{"formula": "NiPtO2", "sg": "R-3m, rhombohedral", "xc": "r²SCAN+U", "B_0 [GPa]": 201}
{"formula": "AlRhO3", "sg": "R3m", "xc": "DFT (r2SCAN)", "B_0 [GPa]": 244}
{"formula": "NiTiTe2", "sg": "P-3m1", "xc": "DFT (r2SCAN)", "B_0 [GPa]": 57}
{"formula": "LiCaO", "sg": "P42/mmc, tetragonal", "xc": "DFT (r2SCAN)", "B_0 [GPa]": 60}
{"formula": "TbAu3In2", "sg": "P63/mmc, hexagonal", "xc": "DFT (PBEsol)", "B_0 [GPa]": 104}
{"formula": "Zr2MoCo2", "sg": "Immm, orthorhombic", "xc": "DFT (r2SCAN)", "B_0 [GPa]": 172}
{"formula": "ordered Hf0.5Zr0.5Br4", "sg": "C2, monoclinic", "xc": "r²SCAN+rVV10", "B_0 [GPa]": 22}
{"formula": "Mg7Ti9N16", "sg": "R-3m", "xc": "DFT (r2SCAN)", "B_0 [GPa]": 228}
{"formula": "FeO", "sg": "C2/m, monoclinic", "xc": "DFT (r2SCAN)", "B_0 [GPa]": 166, "measured": "FeO (wüstite, Fm-3m): bulk modulus 154 GPa (298 K, Drickamer press XRD compression)"}
{"formula": "NaCaCu2O4", "sg": "I4/mmm", "xc": "DFT (r2SCAN)", "B_0 [GPa]": 122}
{"formula": "Be4Sb2SiTe3", "sg": "I-4m2, tetragonal", "xc": "DFT (r2SCAN)", "B_0 [GPa]": 60}
{"formula": "Rh5Ir3O12", "sg": "R3, rhombohedral", "xc": "DFT (r2SCAN)", "B_0 [GPa]": 256}
{"formula": "K3Fe2O4", "sg": "Fdd2", "xc": "r²SCAN+U", "B_0 [GPa]": 67}
{"formula": "MgGaSiAs3", "sg": "P2221", "xc": "r²SCAN+rVV10", "B_0 [GPa]": 69}
{"formula": "Ta4O", "sg": "P2/c, monoclinic", "xc": "DFT (PBEsol)", "B_0 [GPa]": 241}
{"formula": "MgGa2Ge2As2", "sg": "R-3m, rhombohedral", "xc": "r²SCAN+rVV10", "B_0 [GPa]": 70}
{"formula": "CoSbS", "sg": "P213", "xc": "r²SCAN+rVV10", "B_0 [GPa]": 125}
{"formula": "MgTi2WN4", "sg": "P63/mmc, hexagonal", "xc": "DFT (r2SCAN)", "B_0 [GPa]": 248}
{"formula": "BaMnAsF", "sg": "P4/nmm, tetragonal", "xc": "DFT (r2SCAN)", "B_0 [GPa]": 53}
{"formula": "NaSrTaWO6", "sg": "P4mm, tetragonal", "xc": "DFT (r2SCAN)", "B_0 [GPa]": 212}
{"formula": "ordered PtSe0.25S0.75", "sg": "P-42m, tetragonal", "xc": "DFT (r2SCAN)", "B_0 [GPa]": 136}
{"formula": "BaVO3", "sg": "P63/mmc, hexagonal", "xc": "DFT (r2SCAN)", "B_0 [GPa]": 137}
{"formula": "Nb3Cu", "sg": "P4/nmm, tetragonal", "xc": "DFT (r2SCAN)", "B_0 [GPa]": 173}
{"formula": "LaSn6Ru3IrTe6", "sg": "R-3, rhombohedral", "xc": "DFT (r2SCAN)", "B_0 [GPa]": 88}